Simulation summary

[r2SCAN] Hf1 Nb1 O8 Ti2 (Pmmm, No. 47), -1.2% equibiaxial strain in (001): d_max from O to its first coordination shell = 2.049 Å, strain perpendicular to the (001) plane = 0.533 %
[PBE] GeSiO4 (C2), -1.5% uniaxial strain along [001]: d_max from O to its first coordination shell = 1.749 Å, average strain perpendicular to the loading direction = 0.091 %
[PBE] Nb2 O8 Ta1 Ti1 (Pm, No. 6), +1.2% equibiaxial strain in (010): d_max from O to its first coordination shell = 2.222 Å, strain perpendicular to the (010) plane = -0.956 %
[PBEsol] O10 Sb1 Ta3 (Pm, No. 6), +0.8% strain applied along the [100] axis: d_max from O to its first coordination shell = 2.037 Å
[PBEsol] ordered Sn₀.₂₅Ge₀.₅Si₀.₂₅O₂ (C2/m, No. 12), +1% strain applied along the [001] axis: d_max from O to its first coordination shell = 2.039 Å, average strain perpendicular to the loading direction = -0.330 %
[PBE] titanium dioxide-B, +3.6% strain applied along the [010] axis: d_max from O to its first coordination shell = 2.135 Å, average strain perpendicular to the loading direction = -1.021 %
[PBE] tantala (Cmmm, No. 65), +3% strain applied along the [100] axis: d_max from O to its first coordination shell = 2.192 Å, average strain perpendicular to the loading direction = -0.806 %
[r2SCAN+D3(BJ)] ruthenium tetroxide (C2/c, No. 15), at 2 GPa: d_max from O to its first coordination shell = 1.687 Å, relative change in volume ΔV/V0 = -8.532 %
[PBE] O9 Pb3 Ti1 Zr2 (Amm2, No. 38): d_max from O to its first coordination shell = 2.182 Å
[PBEsol] LiNbO3 (C2/m), -0.5% biaxial strain in the (001) plane: d_max from O to its first coordination shell = 2.071 Å, strain perpendicular to the (001) plane = -0.161 %
[PBEsol] VOF (P21/c), +0.5% uniaxial strain along [001]: d_max from O to its first coordination shell = 2.039 Å, average strain perpendicular to the loading direction = -0.164 %
[PBEsol] ordered Ge₀.₂₅Si₀.₇₅O₂ (Cmmm, No. 65), +0.8% equibiaxial strain in (001): d_max from O to its first coordination shell = 1.915 Å, strain perpendicular to the (001) plane = -0.420 %
[PBEsol] Ba4 O10 Pt1 Ti2 (Cmce, No. 64), +2% strain applied along the [010] axis: d_max from O to its first coordination shell = 2.037 Å, average strain perpendicular to the loading direction = -0.624 %
[PBEsol] γ-tungsten(VI) oxide (remark: doubtful: the result may have an error that comes from the set-up or the analysis): d_max from O to its first coordination shell = 2.025 Å
[PBEsol] Fe2 Ga1 O4 (Imma, No. 74), -1% equibiaxial strain in (100): d_max from O to its first coordination shell = 2.035 Å, strain perpendicular to the (100) plane = 1.164 %
[PBEsol] monoclinic rubidium tantalate (C2/m, No. 12), +2.4% strain applied along the [010] axis: d_max from O to its first coordination shell = 2.083 Å, average strain perpendicular to the loading direction = -0.733 %
[r2SCAN] Ba2 Cu3 O7 Y1 (Pmmm, No. 47), +1% equibiaxial strain in (001): d_max from O to its first coordination shell = 1.974 Å, strain perpendicular to the (001) plane = -0.804 %
[PBEsol] Ge3HfO8 (Immm), +1.5% uniaxial strain along [010]: d_max from O to its first coordination shell = 2.041 Å, average strain perpendicular to the loading direction = -0.260 %
[PBEsol] MgZn2O3 (Imm2), -2.4% uniaxial strain along [001]: d_max from O to its first coordination shell = 1.979 Å, average strain perpendicular to the loading direction = 1.037 %
[rev-vdW-DF2] F2 O1 Sn2 (C2/m, No. 12), -1.6% equibiaxial strain in (100): d_max from O to its first coordination shell = 2.123 Å, strain perpendicular to the (100) plane = 1.325 %
[PBE] C1 Mn1 O1 Si1 (Cm, No. 8), -0.75% equibiaxial strain in (001): d_max from O to its first coordination shell = 1.766 Å, strain perpendicular to the (001) plane = 0.343 %
[PBEsol] disilicon dinitride oxide (Cmc2₁, No. 36), +3% equibiaxial strain in (001): d_max from O to its first coordination shell = 1.655 Å, strain perpendicular to the (001) plane = -1.119 %
[PBEsol] scandium aluminate perovskite, -0.75% equibiaxial strain in (010): d_max from O to its first coordination shell = 2.297 Å, strain perpendicular to the (010) plane = 0.717 %
[PBEsol] ordered Sn₀.₅Si₀.₅O₂ (C222₁, No. 20), -2% equibiaxial strain in (001): d_max from O to its first coordination shell = 1.646 Å, strain perpendicular to the (001) plane = 0.671 %
[PBE] chromium vanadate (Cmmm, No. 65), -1% strain applied along the [001] axis: d_max from O to its first coordination shell = 1.950 Å, average strain perpendicular to the loading direction = 0.306 %
[PBEsol] HfO2 (Pca21), -1.6% uniaxial strain along [010]: d_max from O to its first coordination shell = 2.218 Å, average strain perpendicular to the loading direction = 0.455 %
[PBEsol] Lu1 O7 Si2 Y1 (C2, No. 5), at 6 GPa: d_max from O to its first coordination shell = 1.634 Å, relative change in volume ΔV/V0 = -3.939 %
[PBEsol] Nb2 O10 Ta1 V1 (Amm2, No. 38), -1% equibiaxial strain in (100): d_max from O to its first coordination shell = 1.999 Å, strain perpendicular to the (100) plane = 0.080 %
[PBE] γ-TeO2 (P212121): d_max from O to its first coordination shell = 2.102 Å
[PBE] ordered Sn₀.₂₅Si₀.₇₅O₂ (Cmmm, No. 65), -1% equibiaxial strain in (001): d_max from O to its first coordination shell = 2.174 Å, strain perpendicular to the (001) plane = 0.587 %
[PBE] kyanite (Al2SiO5) (P-1), +1% uniaxial strain along [001]: d_max from O to its first coordination shell = 2.021 Å, average strain perpendicular to the loading direction = -0.241 %
[PBEsol] InAg7O4 (C2/m), +0.75% biaxial strain in the (001) plane: d_max from O to its first coordination shell = 2.284 Å, strain perpendicular to the (001) plane = -1.344 %